Simulation summary

(010)-oriented Pd₂AsTe surface (P2₁/c, #14), film 16.1 angstroms in thickness
functional: HSE
remark: doubtful: it includes the strain energy of another functional's geometry
E_surf: 0.7 J m⁻²

Mg₂Pb₃S₄Se (C2/m, #12), V(Pb)⁰ defect (next to 3 S and 3 Se), 30-site supercell
functional: HSE
computed largest spacing between adjacent energy levels near the Fermi level: 1.210 eV
computed electronic gap between occupied and empty levels: 0.000 eV